crystal & symmetry & system & functional & remark & result \\
\hline
Ni5Ge & No. 12 & - & PET-OMat-S (machine-learned potential) & without LO-TO splitting & ω_max(Γ) 286 cm^-1 \\
Mn6NiBi2 & No. 189 & - & PBEsol+SOC & not the ground state & calculated band-gap energy 0.0 eV \\
ordered SnTe0.25S1.75 & No. 156 & - & DFT (LDA) & - & bulk modulus B 38 GPa \\
Ca2UAs2O10 & No. 12 & - & DFT-r2SCAN & doubtful & hole eff. mass (directional harmonic avg.) 3.280 m_0 \\
SnGaF5 & No. 15 & - & SOGGA & - & 50th-percentile optical transition energy 7.478 eV \\
LuCu6S8 & Fm-3m & - & DFT-r2SCAN & - & E_form -0.5 eV atom⁻¹ \\
TiCoSn & P-62m & - & DFT-PBEsol & - & E_form -0.4 eV atom⁻¹ \\
AlSiO3 & P-31m & - & DFT-PBEsol & - & electron band mass 1.06 m_0 \\
Mg3LaPr2Ag3 & No. 38 & - & SevenNet-l3i5 (machine-learned potential) & - & bulk modulus B 50 GPa \\
FeGaAl & I4mm & at 8 GPa & OFR2 & - & mean atomic volume 12 Å³ per atom \\
Pd5Ag2Te & No. 107 & - & DFT-HSE06 & - & bulk modulus B 118 GPa \\
Mo5Ge3 & I4/mcm & +1.5% uniaxial strain along [001] & DFT-r2SCAN & - & DOS near E_F (about ±0.4 eV) 0.655 states/eV per atom; E_strain 3.102 meV/atom; σ_uniaxial (tensile > 0) 4.279 GPa \\
WInO4 & No. 164 & -2% biaxial strain in the (10-10) plane & DFT-r2SCAN & - & E_strain 3.446 meV/atom; average in-plane stress (σ_xx + σ_yy)/2 (tensile > 0) -1.285 GPa \\
SiGe2 & No. 180 & - & DFT-PBEsol & - & DOS near E_F (about ±0.2 eV) 0.408 states/eV per atom \\
Ni2CuIn2 & No. 164 & +3% biaxial strain in the (0001) plane, other dimensions held & DFT-r2SCAN & - & average distance from each atom to its closest neighbor 2.550 angstrom; minimum distance from Cu to its nearest neighbors 2.582 angstrom; distance from Cu to its farthest first-shell neighbor 2.582 angstrom \\
In8AlGaP6Sb4 & C2 & - & DFT-HSE06 & - & calculated direct band gap 0.565 eV \\
Ba5As2OTe & No. 123 & on the lattice of Ba5Sb2OTe & MACE-MPA-0 (machine-learned potential) & - & C44 14.04 GPa; ν_VRH 0.237; longitudinal wave speed c_L in a polycrystal 3.194 km/s; transverse elastic wave velocity in the polycrystal 1.876 km/s; θ_D from the mean sound velocity 182.0 K \\
Zn4SeTe3 & Cmmm & - & SCAN+rVV10 & - & DOS near E_F (about ±0.2 eV) 0.400 states/eV per atom \\
ordered GaTe0.5S0.5 & No. 164 & P-3m1 order with 17% unlike pairs & HSE06+D3 & - & mean atomic volume 26 Å³ per atom \\
HfMn2Sb2 & No. 139 & - & DFT-r2SCAN & - & mean atomic volume 20 Å³ per atom \\
LaAgS & No. 129 & - & DFT-r2SCAN & - & E_form -1.2 eV atom⁻¹ \\
ordered Pd5Se0.5S3.5 & No. 1 & +1% uniaxial strain along [010] & DFT-r2SCAN & - & DOS near E_F (about ±0.4 eV) 0.420 states/eV per atom; E_strain 0.478 meV/atom; σ_uniaxial (tensile > 0) 0.901 GPa \\
Hf11Mo & No. 71 & - & DFT-PBEsol & - & wavenumber of the lowest-lying optical phonon at the Brillouin zone centre (negative if imaginary) 30.14 cm^-1 \\
Ba2YBiO2Te3 & No. 8 & on the lattice of Ba2ScBiO2Te3 & DFT-r2SCAN & - & hole eff. mass (directional harmonic avg.) 0.646 m_0 \\
Ga5PAs3Sb & No. 44 & - & DFT-PBEsol & - & wavenumber of the lowest-lying optical phonon at the Brillouin zone centre (negative if imaginary) 49.26 cm^-1 \\
ZrTiSn2Se2 & P4mm & - & DFT-r2SCAN & - & bulk modulus B 98 GPa \\
Pt2NiTi3 & No. 160 & - & DFT-r2SCAN & - & E_form -0.4 eV atom⁻¹ \\
NiPtAl2 & P4/mmm & on the lattice of RhPtAl2 & vdW-DF2 & - & net magnetization 0.0 μB/atom \\
Zr3Ni3Ge2Si & No. 189 & - & DFT-PBEsol & - & E_form -0.8 eV atom⁻¹ \\
CrW2CN2 & No. 139 & - & DFT-PBEsol & - & calculated band-gap energy 0.0 eV \\
InGa4P2As3 & No. 44 & -3% uniaxial strain along [010], other dimensions held & DFT-HSE06 & - & calculated band-gap energy 1.7 eV \\
Nb2V3Fe & No. 166 & +1.6% biaxial strain in the (0001) plane & DFT-PBEsol & - & mean atomic volume 14 Å³ per atom \\